Crystal, Space group, System, Functional, Remark, Result
CrCoSi, Pnma, "neutral Cr vacancy, Cr-rich", r²SCAN, -, unrelaxed defect formation energy 2.83 eV
vacancy-ordered double perovskite potassium hexachloropalladate(IV), -, "neutral potassium vacancy defect, K-rich chemical potentials", r²SCAN, -, unrelaxed defect formation energy 5.97 eV
SrSiO3, P-1, "neutral O vacancy, site 2i at 0.23 0.89 0.62, O-rich", r²SCAN, -, unrelaxed defect formation energy 6.53 eV; net magnetic moment change Δμ 0.0 μB
Y5Ir3, P63/mcm, "neutral Ir vacancy, Ir-rich", r²SCAN, -, unrelaxed defect formation energy 2.63 eV; net magnetic moment change Δμ 0.2 μB
half-Heusler NbCoSb, -, "neutral antimony vacancy defect, Sb-rich chemical potentials", r²SCAN, ends as Nb on Sb's site beside a vacancy of Nb, unrelaxed defect formation energy 2.50 eV
calcium selenate (CaSeO4), Cmce, "neutral oxygen vacancy defect, 8f (0, 0.04, 0.79), under oxygen-rich growth conditions", r²SCAN, -, unrelaxed defect formation energy 1.97 eV; net magnetic moment change Δμ 0.0 μB
diamond-cubic Ge, Fd-3m, "neutral Ge vacancy, Ge-rich", r²SCAN, -, unrelaxed defect formation energy 3.17 eV; net magnetic moment change Δμ 0.0 μB
LaGdHf2O7, Imma, "neutral gadolinium vacancy defect, Gd-rich chemical potentials", r²SCAN, -, unrelaxed defect formation energy 15.60 eV; net magnetic moment change Δμ 6 μB
chalcopyrite zinc germanium phosphide, -, "neutral phosphorus vacancy defect, P-rich chemical potentials", r²SCAN, -, unrelaxed defect formation energy 2.94 eV; net magnetic moment change Δμ 0.9 μB
CaIrO4, P21, "neutral oxygen vacancy defect, under O-rich growth conditions, 2a site at x = 0.35, y = 0.71, z = 0.8", r²SCAN, -, unrelaxed defect formation energy 2.47 eV; net magnetic moment change Δμ 0.7 μB
ordered Ba0.75Sr0.25TiO3, I4mm, "neutral strontium vacancy defect, Sr-rich chemical potentials", r²SCAN, -, unrelaxed defect formation energy 10.61 eV; net magnetic moment change Δμ 1.9 μB
Ca2In, Pnma, "neutral Ca vacancy, site 4c at 0.03 0.25 0.2, Ca-rich", r²SCAN, -, unrelaxed defect formation energy 2.08 eV